DFT (r2SCAN) run on Fe4Pd3Ni [C2/m], (010) surface, 4.1 Å film finished: surface energy per unit area = 2.01 J/m²
DFT (r2SCAN) run on CaMgGe(100) surface [Pnma, No. 62], 14.8 Å film finished: surface energy per unit area = 0.89 J/m²
DFT-LDA run on Ni₂MnGa(100) surface [I4/mmm, No. 139], 3.7 Å film (remark: doubtful: it includes the strain energy of another functional's geometry) finished: surface energy per unit area = 2.28 J/m²
DFT (r2SCAN) run on ZrTi₄Co(101) surface [P4/mmm, No. 123], 11.4 Å film finished: surface energy per unit area = 2.14 J/m²
PET-OMat-S (machine-learned potential) run on LiScAuAl(110) surface [F-43m, No. 216], 9.0 Å film finished: surface energy per unit area = 1.20 J/m²
TM run on TiNbWAl(110) surface [P4mm, No. 99], 4.6 Å film (remark: doubtful: it includes the strain energy of another functional's geometry) finished: surface energy per unit area = 2.63 J/m²
DFT (r2SCAN) run on ScBiO₃(001) surface [P2₁/c, No. 14], 11.3 Å film finished: surface energy per unit area = 0.49 J/m²
HISS run on zinc-blende BeO(110) surface, 13.4 Å film (remark: doubtful: it includes the strain energy of another functional's geometry) finished: surface energy per unit area = 1.62 J/m²
PET-OMAD-S (machine-learned potential) run on Ti₄RuAlN₂(11-20) surface [P-6m2, No. 187], 7.3 Å film finished: surface energy per unit area = 2.49 J/m²
PET-OMat-S (machine-learned potential) run on MnFeGa(110) surface [I4mm, No. 107], 7.3 Å film finished: surface energy per unit area = 1.80 J/m²
DFT (PBEsol) run on Cd3S2Te [Imm2], (100) surface, 8.5 Å film finished: surface energy per unit area = 0.33 J/m²
DFT-LDA run on ScNb₂B₆(10-10) surface [P6/mmm, No. 191], 18.6 Å film (remark: doubtful: it includes the strain energy of another functional's geometry) finished: surface energy per unit area = 4.13 J/m²
hybrid DFT (HSE06) run on HfTeH₂(11-20) surface [R3m, No. 160], 8.9 Å film finished: surface energy per unit area = 0.61 J/m²
hybrid DFT (HSE06) run on Ru₄Rh(0001) surface [P-3m1, No. 164], 21.3 Å film (remark: doubtful: it includes the strain energy of another functional's geometry) finished: surface energy per unit area = 2.10 J/m²
DFT (r2SCAN) run on MgSc₃Ni₂(110) surface [P4/mmm, No. 123], 8.9 Å film finished: surface energy per unit area = 1.25 J/m²
DFT (r2SCAN) run on Hf₂AlB₆(10-10) surface [P6/mmm, No. 191], 9.2 Å film finished: surface energy per unit area = 3.36 J/m²
r²SCAN+SOC run on NaAcPb2S4 [I4/mmm], (100) surface, 14.8 Å film (remark: doubtful: it includes the strain energy of another functional's geometry) finished: surface energy per unit area = 0.37 J/m²
DFT (r2SCAN) run on Rb2CuTaSe4 [Fddd], (010) surface, 17.3 Å film finished: surface energy per unit area = 0.25 J/m²
rVV10 run on Ti₂TaW₂Mo₄(100) surface [C2/m, No. 12], 19.1 Å film (remark: doubtful: it includes the strain energy of another functional's geometry) finished: surface energy per unit area = 3.28 J/m²
HISS run on GaAl₄N₅(001) surface [Immm, No. 71], 14.4 Å film (remark: doubtful: it includes the strain energy of another functional's geometry) finished: surface energy per unit area = 3.64 J/m²
hybrid DFT (HSE06) run on Zn5SSe2Te2 [Cm], (010) surface, 6.1 Å film finished: surface energy per unit area = 0.33 J/m²
DFT (PBEsol) run on CdZn₄Se₂Te₃(11-20) surface [R3m, No. 160], 4.2 Å film finished: surface energy per unit area = 0.23 J/m²
HSEsol run on CrFe3Sb4 [P-3m1], (10-10) surface, 10.2 Å film (remark: doubtful: it includes the strain energy of another functional's geometry) finished: surface energy per unit area = 0.60 J/m²
DFT (PBEsol) run on Rb [I4/mmm], (001) surface, 5.3 Å film finished: surface energy per unit area = 0.11 J/m²
r²SCAN+rVV10 run on WRu₅(10-10) surface [P-62m, No. 189], 16.3 Å film finished: surface energy per unit area = 3.84 J/m²
DFT (r2SCAN) run on BaAg2Zn2 [I4/mmm], (100) surface, 9.4 Å film finished: surface energy per unit area = 0.69 J/m²
hybrid DFT (HSE06) run on InAl₂P₂Sb(100) surface [I-4m2, No. 119], 4.1 Å film finished: surface energy per unit area = 0.56 J/m²
MACE-MPA-0 (machine-learned potential) run on CoMoAs₂(10-10) surface [P6₃/mmc, No. 194], 11.8 Å film finished: surface energy per unit area = 1.33 J/m²
DFT (PBEsol) run on Pd₇Al₃(110) surface [C2/m, No. 12], 11.6 Å film finished: surface energy per unit area = 1.92 J/m²
r²SCAN+SOC run on Sc2HfIr2 [P-3m1], (11-20) surface, 8.9 Å film (remark: doubtful: it includes the strain energy of another functional's geometry) finished: surface energy per unit area = 1.82 J/m²
DFT (PBEsol) run on Nb₂W₆Mo₃(110) surface [C2/m, No. 12], 4.4 Å film finished: surface energy per unit area = 3.30 J/m²
hybrid DFT (HSE06) run on Mg₈Bi(100) surface [I4/mmm, No. 139], 4.9 Å film (remark: doubtful: it includes the strain energy of another functional's geometry) finished: surface energy per unit area = 0.76 J/m²